DFT results

We ran transition-state theory on r²SCAN+rVV10 (no better than guessing on published processes) on the initial uptake of tricarbonyl(trimethylenemethane)ruthenium after the inhibitor benzenethiol (100 Pa; a layer with a one-molecule gap in each cell wherever it stays) on clean TiN(100) versus NH2/NH-terminated amorphous Si3N4 (4.3 and 4.3 nm⁻², respectively) (p_precursor = 10 Pa) (remark: this method missed its lab check on sticking probabilities; first steps on ideal surfaces, not a film's selectivity; one patch of a glass that a learned potential made; the limits are for a further step that takes 1 s or no time; the slab has a lower form; this approach missed its lab check on selectivity; uptake on TiN(100) is rough) and found that its lower limit of log10 of the uptake rate on TiN(100) over that on Si3N4 (150 °C) is -2.6, its lower limit of log10 of the uptake rate on TiN(100) over that on Si3N4 (250 °C) is -2.5, its lower limit of log10 of the uptake rate on TiN(100) over that on Si3N4 (350 °C) is -2.9, its upper limit of log10 of the uptake rate on TiN(100) over that on Si3N4 (150 °C) is 1.4, its upper limit of log10 of the uptake rate on TiN(100) over that on Si3N4 (250 °C) is 2.6 and its upper limit of log10 of the uptake rate on TiN(100) over that on Si3N4 (350 °C) is 1.3.